compound; space group; system; functional; remark; result
rhombohedral VTi2ZrN4; R-3m; C on the N site (next to 3 Ti and 3 Zr), site fraction 1/16; r2SCAN+D3(BJ)-ATM; -; energy of substitution 1.64 eV
Mg6ZnIn2; P-62m; neutral In vacancy, 27-atom cell; HSE06; -; N(E) within ~0.4 eV of E_F 0.322 states/eV per atom
orthorhombic ordered Sr0.5Ca1.5Ge; Pmc21; -; r2SCAN; -; atomic volume 29.3 A^3/atom
tetragonal Zn4SSeTe2; I-4; neutral S-on-Se antisite defect, 32-atom supercell, referenced to the pure elements; PBEsol; -; defect formation energy -0.19 eV
tetragonal cobalt distannide; I4/mcm; Sb on the Sn site, Sb doping level: 6.25%; HSE06; -; N(E) within ~0.4 eV of E_F 0.338 states/eV per atom
(110)-oriented tetragonal Al3Ni2Nb surface; P4/mmm; d_slab = 8.1 Å; WC; -; vacuum work function 4.33 eV
rhombohedral germanium phosphide; R3m; atomically thin sheet, thickness of 2 layers; HSE12; -; electron affinity χ 4.20 eV
Cs4CdHgTe4; I222; -; HSE06; -; "volumetric mass density 4.805 g/cc; mean distance to the closest neighbouring atom 3.274 Å; cell length a 7.559 Å; length of lattice vector b 8.002 Å; c-axis length 15.48 Å; average distance from Cd to its 4 nearest neighbors 2.885 Å"
(001)-oriented tetragonal SnGe2 surface; I41/amd; 9.0 Å film with H-terminated surfaces; LDA; -; surface energy γ relative to the bulk crystal and gas-phase H2 0.192 J/m2
GaSF; R3m; -; HISS; -; calculated minimum direct band gap 5.180 eV
Li2CaBr4; C2/m; -; PBEsol; -; B_0 12 GPa
monoclinic Ag4SiGeTe6; Cm; -; MGGAC; -; calculated band gap 0.88 eV
Ti2O3; Immm; N substituting for O (site 1 of 2), 1 in 27; r2SCAN; -; N(E) within ~0.4 eV of E_F 0.501 states/eV per atom
(001)-oriented orthorhombic Mo2TaTi surface; Cmcm; d_slab = 6.7 Å; r2SCAN; -; "mean distance to the closest neighbouring atom 2.725 Å; extent of the slab's atomic coordinates along the surface normal 4.513 Å; smallest interatomic separation 2.696 Å"
(11-20)-oriented trigonal ordered In0.75Al0.25Sb surface; P3m1; d_slab = 9.1 Å; MS-B86bl; doubtful: it includes the strain energy of another functional's geometry; surface energy 0.31 J/m2
majindeite (Mo3Mg2O8); -; Cd on the Mo site, site fraction 1/6; HSE06; doubtful: this method may have relaxed the cell to another structure than the given one; energy of substitution 3.50 eV
Pd9AgBi2; P4/mmm; Au substituting for Pd (site 2 of 4), 1 in 18; PBEsol; -; energy of substitution 0.24 eV
monoclinic VB2F8; C2/m; neutral F self-interstitial, periodic cell with 33 atoms; r2SCAN+D3(BJ); -; largest displacement of a host atom 1.130 Å
tetragonal Al2RhTa; P4/mmm; Hf on the Ta site, site fraction 1/8; PBEsol; -; N(E) within ~0.4 eV of E_F 0.327 states/eV per atom
monoclinic InAgSeTe; Cc; -; PBEsol; -; atomic volume 30.1 A^3/atom
CsNiBr3; P63/mmc; (11-20) surface, 11.1 Å film; r2SCAN; -; surface energy 0.18 J/m2
orthorhombic Pt3CoMn4; Pmmm; -; PET-OMat-S (machine-learned potential); -; atomic volume 14.4 A^3/atom
K2FeGeTe4; I-42m; neutral K vacancy, 32-atom cell, from the pure elements; PBEsol; -; defect formation energy 2.03 eV
orthorhombic Zr3HfSiC2; Cmcm; -; PET-MAD-S 1.6 (machine-learned potential); -; "transverse sound velocity v_t of the polycrystalline aggregate 3.741 km s⁻¹; Debye temperature derived from elastic moduli 489.7 K"